First-principles data

1. CaCo2MnO6 (space group P63/m, #176): r²SCAN volume 11.3 Å³/atom